Calculated properties

When LaRu4P12 (Im-3) (-1.5% biaxial strain in the (001) plane, other dimensions held) is calculated with DFT-PBEsol, the nearest-neighbor distance averaged over all atoms is 2.321 Å, the distance from phosphorus to the closest atom in its first coordination shell is 2.255 Å and the longest center-to-vertex distance in the P coordination polyhedron is 2.331 Å.
We ran PBE+D3(BJ) on trigonal ordered In0.25Ga0.75Se0.5S0.5 (P3m1) (+3.6% biaxial strain in (10-10), no Poisson relaxation) and found that its nearest-neighbor distance averaged over all atoms is 2.463 Å, its distance from sulfur to the closest atom in its first coordination shell is 2.396 Å and its longest center-to-vertex distance in the S coordination polyhedron is 2.526 Å.
We ran DFT-PBE on CdZn2O3 (Imm2) (on the lattice of MgZn2O3) and found that its nearest-neighbor distance averaged over all atoms is 1.965 Å and its average of the 4 shortest interatomic distances from the Cd site is 2.153 Å.
When Pb2AlNbO6 (Pmm2) (on the lattice of Pb2TiNbO6) is calculated with DFT-PBEsol, the nearest-neighbor distance averaged over all atoms is 2.048 Å and the average of the 6 shortest interatomic distances from the Al site is 1.991 Å.
We ran DFT-PBE on monoclinic Ga2Al2As3Bi (Pm) (uniaxial strain ∥ [100]: +1%, transverse dimensions constant) and found that its nearest-neighbor distance averaged over all atoms is 2.531 Å, its distance from aluminum to the closest atom in its first coordination shell is 2.477 Å and its longest center-to-vertex distance in the Al coordination polyhedron is 2.696 Å.
We ran DFT-PBEsol on tetragonal Cu7Ir (P4/mmm) (uniaxial strain ∥ [110]: +1.5%, transverse dimensions constant) and found that its nearest-neighbor distance averaged over all atoms is 2.542 Å, its distance from iridium to the closest atom in its first coordination shell is 2.567 Å and its longest center-to-vertex distance in the Ir coordination polyhedron is 2.605 Å.
When Ge2SbGaTe5 (P3m1) (+3% biaxial strain in the (0001) plane, other dimensions held) is calculated with rev-vdW-DF2, the nearest-neighbor distance averaged over all atoms is 2.968 Å, the distance from germanium to the closest atom in its first coordination shell is 2.970 Å and the longest center-to-vertex distance in the Ge coordination polyhedron is 3.057 Å.
When hexagonal ordered Zr2In0.5Al0.5C (P-6m2) (lattice fixed to that of Zr4CdAlC2) is calculated with DFT-PBE, the nearest-neighbor distance averaged over all atoms is 2.507 Å and the average of the 12 shortest interatomic distances from the In site is 3.272 Å.
We ran DFT-PBEsol on monoclinic ordered Al0.5Ga1.5O3 (Cm) and found that its nearest-neighbor distance averaged over all atoms is 1.836 Å, its a-axis lattice constant is 12.20 Å, its b-axis length is 3.022 Å, its c lattice constant is 5.763 Å and its average of the 6 shortest interatomic distances from the Al site is 2.201 Å.
When monoclinic Zr2WHfSi4 (Pm) (lattice fixed to that of HfWTi2Si4) is calculated with DFT-PBEsol, the nearest-neighbor distance averaged over all atoms is 2.476 Å and the average of the 7 shortest interatomic distances from the Zr site is 2.628 Å.
We ran DFT-PBEsol on tetragonal CdCu2SiSe4 (I-4) (+2.4% biaxial strain in (001), no Poisson relaxation) and found that its nearest-neighbor distance averaged over all atoms is 2.412 Å, its distance from cadmium to the closest atom in its first coordination shell is 2.649 Å and its longest center-to-vertex distance in the Cd coordination polyhedron is 2.649 Å.
We ran DFT-PBEsol on tetragonal ordered CsSn0.5Ge0.5Br3 (P4/mmm) ([100], [001] shear strain component = +2.25%) and found that its nearest-neighbor distance averaged over all atoms is 3.009 Å, its distance from tin to the closest atom in its first coordination shell is 2.816 Å and its longest center-to-vertex distance in the Sn coordination polyhedron is 2.898 Å.
When orthorhombic ordered Sr0.5Ca0.5TiO3 (Cmcm) (-2.25% biaxial strain in (010), no Poisson relaxation) is calculated with DFT-PBEsol, the nearest-neighbor distance averaged over all atoms is 2.031 Å, the distance from titanium to the closest atom in its first coordination shell is 1.923 Å and the longest center-to-vertex distance in the Ti coordination polyhedron is 1.937 Å.
When cubic TiZrPbSrO6 (F-43m) (+3.6% biaxial strain in (001), no Poisson relaxation) is calculated with DFT-PBE, the nearest-neighbor distance averaged over all atoms is 2.205 Å, the distance from zirconium to the closest atom in its first coordination shell is 2.101 Å and the longest center-to-vertex distance in the Zr coordination polyhedron is 2.156 Å.
When hexagonal ordered Sn0.5Si0.5C (P63mc) ([1-100], [0001] shear strain component = +4.5%) is calculated with DFT-PBE, the nearest-neighbor distance averaged over all atoms is 1.962 Å, the distance from carbon to the closest atom in its first coordination shell is 1.872 Å and the longest center-to-vertex distance in the C coordination polyhedron is 2.215 Å.
We ran DFT-PBE on trigonal yttrium scandate (P3m1) (lattice fixed to that of LaScO3) and found that its nearest-neighbor distance averaged over all atoms is 2.183 Å and its average of the 6 shortest interatomic distances from the Y site is 2.374 Å.